First-principles data

DFT (r2SCAN) gives the (100) PSnSr surface [P4/nmm] (film thickness 8.6 Å) (remark: doubtful: it includes the strain energy of another functional's geometry) a surface formation energy of 0.76 J/m².
PET-OMat-S (machine-learned potential) gives the (110) BiLiMg surface [F-43m] (film thickness 4.6 Å) (remark: doubtful: the cells may differ in a second way, such as a distortion that only some of them made, so their differences needn't come from the stated change) a surface formation energy of 0.18 J/m².
MACE-MPA-0 (machine-learned potential) gives the (11-20) delafossite copper indium oxide surface [R-3m] (film thickness 6.7 Å) a surface formation energy of 0.81 J/m².
DFT-PBE predicts that the (010) AlGaSb2 surface [Cm] (film thickness 4.4 Å) has a surface formation energy of 0.41 J/m².
DFT (r2SCAN) gives the (001) rock-salt magnesium selenide surface (film thickness 10.9 Å) a surface formation energy of 0.39 J/m².
DFT-PBEsol predicts that the (010) surface of In2AuSb3 [Imm2] (14.0 Å film) has a surface formation energy of 0.42 J/m².
In the lab, Ti (P63/mmc) shows a mean surface energy of 1.7 J/m². DFT (r2SCAN) predicts that the (001) surface of Ti [Fm-3m] (12.3 Å film) has a surface formation energy of 1.78 J/m².
DFT (LDA) predicts that the (010) ClNOs2P2 surface [Pc] (film thickness 5.6 Å) has a surface formation energy of 0.62 J/m².
PET-OMat-S (machine-learned potential) gives the (11-20) AlC2CdTi4 surface [P-6m2] (film thickness 6.1 Å) a surface formation energy of 2.10 J/m².
DFT-PBE predicts that the (001) C3Ta2Ti surface [Immm] (film thickness 9.4 Å) has a surface formation energy of 3.66 J/m².
DFT (LDA) gives the (001) CoGeNiSi surface [P21/m] (film thickness 5.8 Å) (remark: doubtful: it includes the strain energy of another functional's geometry) a surface formation energy of 2.08 J/m².
DFT-PBE gives the (001) Cr2Te4V surface [C2/m] (film thickness 12.3 Å) a surface formation energy of 0.78 J/m².
DFT-PBEsol predicts that the (010) monoclinic caustic soda surface (film thickness 8.4 Å) has a surface formation energy of 0.42 J/m².
DFT-PBEsol predicts that the (11-20) SSeZn2 surface [P3m1] (film thickness 5.8 Å) has a surface formation energy of 0.44 J/m².
DFT-PBE gives the (11-20) thallium bismuth disulfide surface [R-3m] (film thickness 8.2 Å) (remark: doubtful: it includes the strain energy of another functional's geometry) a surface formation energy of 0.22 J/m².
DFT-PBE gives the (001) AlN3Sc2 surface [Immm] (film thickness 9.2 Å) a surface formation energy of 2.51 J/m².